First-principles data

crystal  space group  case  theory  result
Fe$_5$SiSb$_2$  I4/mcm, no. 140  -  DFT-r2SCAN  formation energy 0.19 eV per atom
La$_5$W$_2$O$_{12}$  C2/m, no. 12  (11$\bar{2}$) slab  r2SCAN+U+rVV10  ionization energy 3.47 eV
LiSbSe$_2$  Fd$\bar{3}$m, no. 227  (100) slab  r2SCAN+rVV10  ionization energy 4.73 eV
SnGe$_3$(SeO$_3$)$_8$  P$\bar{1}$, no. 2  As-on-Se substitution (As$_{\mathrm{Se}}$)  the study of a defect (r2SCAN+rVV10, against HSE06's band edges, with one trapped carrier's self-interaction removed)  dopant's formation energy in mid-gap 0.79 eV
Ni$_4$(NO$_2$)(NO$_3$)$_7$  P1, no. 1  -  r2SCAN+U+rVV10  shear modulus 28 GPa; Young's modulus 70 GPa
Ti$_2$Cu$_2$GeSi  Pmn2$_1$, no. 31  (120) slab, slab: large  BEEF-vdW, on RPBE's structures  adsorption energy of H by BEEF-vdW -0.36 eV
La$_2$IrSi$_3$  C222$_1$, no. 20  -  r2SCAN+rVV10  bulk modulus 108 GPa
CsSc$_9$Ir$_8$Pt$_4$Al$_5$Te$_2$  Pmmm, no. 47  -  DFT-r2SCAN  density 9.87 g/cm³; energy above competing phases 62 meV/atom; cohesive energy 5.94 eV/atom; states at Fermi level 0.29 per eV per atom